Computed values

Q: What does HSE06-D3(BJ)//r²SCAN+rVV10 give for the reaction O-H* + AlMe3 → O-AlMe2* + CH4 (first ligand exchange) on amorphous Al2O3 surface bearing 7.2 OH groups per nm² (1.11 nm² slab cell) (remark: not checked against measurements; one patch of a glass that a learned potential made)?
A: The adsorption energy before reaction (negative if bound) is -1.87 eV, the ΔE_rxn from the separated reactants to the separated products is -3.34 eV, the reaction energy ΔE, separated reactants → adsorbed products (before desorption) is -3.57 eV and the desorption energy of the gaseous product is 0.23 eV.

Q: What does HISS give for oxygen vacancy with incorporated sulfur near the interface between amorphous SiO2 and the amorphous InGaZnO4 beneath it (0.7 angstroms inside the InGaZnO4 (amorphous) from interface 2) (remark: one site in one model; the same calculation in HSE06 missed its lab check)?
A: The defect level (+2/0) above EV of a-InGaZnO4 is 2.49 eV.

Task: estimate the DFT (r2SCAN) result for an O atom (bonded to 2 Ga and 1 Zn; 3.46 Å from the defect) at interstitial H (charge -1; as a hydroxyl; nearest metals Zn at 2.4 Å, Zn at 2.5 Å, Ga at 2.6 Å, Zn at 2.7 Å and Ga at 2.9 Å) in amorphous Ga-Zn oxide (Ga:Zn = 1:1) (remark: such values missed their lab check; a learned potential made the glass; metals trap two of the electrons).
Answer: ¹⁷O quadrupolar coupling constant C_Q 5.89 MHz and quadrupole asymmetry parameter η 0.38

Task: estimate the transition-state theory on r²SCAN+rVV10 with PBEsol's prefactor result for a Mo monomer at a close-packed step on Ta(110) (remark: this method missed its lab check on barriers; the program warned about an electronic state; the slab's magnetism may be an artefact).
Answer: hopping rate per path for step descent at 25 °C 6.2e-25 s⁻¹, hopping rate per path for step descent at 100 °C 1.4e-17 s⁻¹, hopping rate per path for step descent at 250 °C 3.6e-09 s⁻¹ and hopping rate per path for step descent at 400 °C 0.00016 s⁻¹

Q: What does hybrid DFT (HSE06) give for iridium replacing silicon (IrSi) in beta-silicon nitride (charge -2, spin 1/2, about C1 symmetry, nucleus: Si with 4 N at 1.66 to 1.78 Å, 2.78 Å from the atom with the most spin) (remark: the ground state is unsure)?
A: The Voronoi spin population of the atom is 0.032 electrons, the s-orbital spin population in the atom's PAW sphere is -0.001 electrons, the p contribution to the site's PAW-sphere spin magnetisation is 0.002 electrons and the integrated d spin density inside the atomic PAW sphere is 0.008 electrons.

Q: What does DFT (PBEsol) give for randomly placed Zn atoms on Ru sites in RuAl (Pm-3m) (6.1 per 100 lattice sites, or 12% of the Ru sites)?
A: The theoretical density is 7.71 g/cm^3 and the volume change relative to the perfect crystal with the same number of lattice sites (uncertainty at least 0.5 percentage points) is 0.9 %.

Q: What does RPBE ΔSCF on r²SCAN+rVV10 geometries give for a C atom (bonded to 3 H and Si; one of 2 alike) of intact adsorbed SiMe2(NMe2)2 on pristine Al(111) (areal coverage of 0.91 per square nanometer) (remark: not checked against measurements; the hole is probably overscreened in this small cell)?
A: The vacuum-referenced C 1s binding-energy shift (work function of the adsorbate-free surface added) vs. gas-phase SiMe2(NMe2)2 (C bonded to 3 H and Si) is -0.54 eV.

Q: What does DD-r²SCAN give for cobalt replacing aluminum (CoAl) in rhombohedral LAO (R-3c) (total magnetization (μB): 3 for q = -1, 2 for q = -2) (remark: a lower electronic state was found; such values missed their lab check)?
A: The vertical optical ionization energy, electron to the conduction band, initial charge state -2 is 1.41 eV and the vertical emission energy for radiative hole capture at charge state -2 is 4.83 eV.

Q: What does r²SCAN+rVV10//rev-vdW-DF2 give for scission of Si3H8* into SiH3SiH2* and SiH3* on Si-terminated MoSi2 (112) in its tetragonal form, precovered with 4.0 N(CH3)2 per nm² (simulation cell of 1.24 nm² in the surface plane) (remark: the same calculation in rev-vdW-DF2 missed its lab check on clean surfaces' barriers; an adsorbed state may be short-lived; only an estimate, as no saddle converged)?
A: The transition-state energy relative to the separately adsorbed products is 2.08 eV.

Q: What does DFT (PBEsol) give for lead-doped TiO2 anatase with interstitial hydrogen (1 Pb in place of Ti and 2 H_int in 16 formula units) (lowest-energy configuration in the search, zero-stress geometry, symmetry C2, a ≤ b along the parent anatase axes, single-domain crystal at constant strain, 0 K) (remark: the same calculation in r2SCAN+rVV10 missed its lab check)?
A: The b-axis relative permittivity between −1 and +1 MV/cm is 46.1, the field-induced polarization at 1 MV/cm along the b axis, for the stiffer field polarity is 3.99 μC cm⁻², the dielectric energy density at 1 MV/cm applied in the less easily polarised sense of the b axis is 1.99 J/cm³, the induced polarisation along the b axis at 1 MV/cm (softer polarity) is 4.00 μC cm⁻² and the charged energy density for a b-axis field of 1 MV/cm with the dielectrically softer polarity is 2.00 J/cm³.

Task: estimate the HSE06 on r²SCAN geometries result for an O atom (bonded to 3 Ga and 1 Zn; 2.63 Å from the defect) at interstitial H (charge -1; as a hydroxyl; nearest metals Ga at 2.4 Å, Ga at 2.7 Å, Ga at 2.7 Å, In at 2.7 Å and In at 2.8 Å) in amorphous In-Ga-Zn oxide (In:Ga:Zn = 1:3:2) (remark: such values missed their lab check; a learned potential made the glass; metals trap two of the electrons, and in HSE06 such forms are almost never as stable as charge +1).
Answer: ¹⁷O quadrupolar coupling constant C_Q -2.81 MHz

Task: estimate the DFT (r2SCAN) result for In at the Σ7 (111) twist grain boundary in fcc Cu (one solute atom per 1.16 nm²) (remark: only its sign was checked against measurements).
Answer: ΔW_sep per solute atom (Rice-Wang), solute at the most stable site of either fracture surface, negative for embrittlement -0.99 eV and ΔW_sep per unit area with the solute on its preferred fracture surface, at the most stable site -0.14 J/m^2

Q: What does PBEsol on HSE06 geometries give for Ni on Zn's site in wurtzite ZnO (P63mc) (charge 0, spin 1, about Cs symmetry, nucleus: O with 1 Ni at 1.97 Å and 3 Zn at 1.97 to 1.98 Å, 1.97 Å from the atom with the most spin, mean of 2 alike)?
A: The ¹⁷O isotropic hyperfine coupling constant is -7.55 MHz, the anisotropic ¹⁷O hyperfine coupling constant b (A∥ = a + 2b) is -8.55 MHz, the ¹⁷O quadrupolar coupling constant CQ is -1.39 MHz and the Voronoi spin population of the atom is 0.135 electrons.

Task: estimate the HSE06 on r²SCAN geometries result for a Zn atom (bonded to 4 O at 1.91 to 1.98 Å) in amorphous In-Zn-O with In:Zn = 2:1 (no defects, quench #6) (remark: such values missed their lab check; a learned potential made the glass).
Answer: ⁶⁷Zn NMR quadrupolar coupling parameter C_Q 22.5 MHz

Task: estimate the optB86b-vdW result for bilayer WSSe with the Se–Se interface (S–W–Se/Se–W–S) and AbA BcB stacking (under -4% biaxial strain, stacking listed bottom to top, anions in uppercase) (remark: not checked against measurements).
Answer: Ev vs. top-surface vacuum level -5.848 eV and conduction band edge with respect to the vacuum level above the slab -4.516 eV

Q: What does DFT (r2SCAN) give for interstitial O near the interface of Al2O3 on As-terminated In0.5Ga0.5As(001) (0.0 Å into the amorphous Al2O3 from interface 1, the upper As-terminated (001) face of In0.5Ga0.5As against Al2O3, bonded to 2 Al + 1 Ga at charge 0, bonded to 2 Al at charge -2, Fermi level at the VBM of In0.5Ga0.5As, against O2 molecules) (remark: one site in one model; the defect moves or rebonds away from this site; not checked against measurements)?
A: The defect formation energy in charge state 0 is -4.06 eV and the defect formation energy in charge state -2 is -2.49 eV.

Q: What does r²SCAN+rVV10//rev-vdW-DF2 give for the reaction Rh(C2H4)2(acac)* → Rh(C2H4)(acac)* + C2H4* on Rh(211) precovered with 11.2 H per nm² (1.78 nm² cell, acac: acetylacetonate) (remark: the same calculation in rev-vdW-DF2 missed its lab check on clean surfaces' barriers; DFT didn't follow the whole path; the slab's lower magnetic state isn't used; it binds differently on the clean surface)?
A: The coverage-induced shift of the transition-state energy from its clean-surface value, both relative to the gas phase is 0.54 eV.

Task: estimate the r²SCAN+rVV10//rev-vdW-DF2 result for cyclo[CCCH2CH2CH(O)CCHCH]* on Ir(100) (remark: the same calculation in rev-vdW-DF2 missed its lab check).
Answer: formation energy referenced to gas-phase H2O, CH4 and H2 7.67 eV

Task: estimate the harmonic transition-state theory on RPBE//rev-vdW-DF2 result for the SiH2I2* → SiH2I* + I* step on Si-terminated TaSi2(10-12) at a CH3 precoverage of 7.9 nm⁻² (simulation cell of 1.53 nm² in the surface plane) (remark: the surface itself rearranges; an adsorbed state may be short-lived; it may split as it lands; the layer has a lower arrangement that the search missed; a lower path, on which other bonds change too, may exist; the barrier may be too low, as DFT didn't follow the whole path; the reactant is unbound in this method, so this means little).
Answer: log10 k_fwd (s⁻¹) at 200 °C -15.8, log10 k_fwd (s⁻¹) at 300 °C -10.9 and log10 k_fwd (s⁻¹) at 400 °C -7.4

Task: estimate the DFT (PBEsol) result for niobium trialuminide (NbAl3) (I4/mmm) (D0₂₂, isotropic in-plane tension of (100), free to relax along the normal) (remark: past the first instability in r2SCAN).
Answer: true stress averaged over the two in-plane directions at ε_biax = 10% 16.2 GPa, true stress averaged over the two in-plane directions at ε_biax = 11% 16.3 GPa, true stress averaged over the two in-plane directions at ε_biax = 11.5% 16.0 GPa and true stress averaged over the two in-plane directions at ε_biax = 12% 15.3 GPa

Q: What does r²SCAN+rVV10 on rescaled r²SCAN geometries give for F trapped at a vacancy of N in Ti2CN (I41/amd) (remark: not checked against measurements; the lowest interstitial has a host atom off its site, which may take a high barrier to reach; in the undisturbed crystal it would dissolve less, bind to vacancies much more strongly and perhaps move faster)?
A: The log₁₀ cv for 50% F trapping at 100 °C (cv in vacancies per host atom) is -70.5, the log₁₀ cv for 50% F trapping at 400 °C (cv in vacancies per host atom) is -39.1 and the log₁₀ cv for 50% F trapping at 800 °C (cv in vacancies per host atom) is -24.5.

Task: estimate the PBE0-D3(BJ)//ωB97X-D3(BJ) result for the gas-phase reaction SiF4 + CH3SH → SiF3SCH3 + HF (remark: the same calculation in ωB97M-V missed its lab check on activation energies).
Answer: enthalpy of activation at 298 K (singlet pathway, from separated reactants) 134.7 kJ/mol

Q: What does LAK on r²SCAN geometries give for a Ga atom (bonded to 5 O; 3.49 Å from the defect) at an O vacancy holding one H (charge +1; as H on metal; the missing O was bonded to 3 Ga; nearest metals Ga at 1.6 Å, Ga at 2.8 Å, Ga at 2.9 Å, In at 3.1 Å and Ga at 3.5 Å) in amorphous In-Ga-O with In:Ga = 1:2 (remark: such values missed their lab check; a learned potential made the glass)?
A: The quadrupole interaction constant C_Q of the ⁷¹Ga nucleus is 17.8 MHz.

Q: What does DD-r²SCAN give for copper replacing gallium (CuGa) in gallium phosphide (GaP) (total magnetization (μB): 1 for q = -1, 0 for q = -2) (remark: such barriers missed their lab check, and real ones can be far lower)?
A: The non-radiative hole-capture barrier by Marcus theory, starting from charge state -2 is 1.10 eV.